- Si at the coincidence interface of Ir(111) with N-terminated WC-type TaN(0001), one solute atom per 1.02 nm², matched at 16:13 surface cells, rotated by 13.9°, TaN strained by 2.7% and 2.7%: r2SCAN (remark: not checked against measurements; an idealized interface, with no sites tried inside the TaN) solute segregation energy to the lowest-energy site from a substitutional site in bulk Ir (negative if bound) -1.48 eV
- In at the Ir/TiN coincidence phase boundary with (111) planes facing each other and Ti-terminated TiN, one solute atom per 1.02 nm², matched at 16:13 surface cells, rotated by 13.9°, TiN strained by 0.8% and 0.8%: RPBE (remark: not checked against measurements; an idealized interface, with no sites tried inside the TiN) solute segregation energy to the lowest-energy site from a substitutional site in bulk Ir (negative if bound) -0.39 eV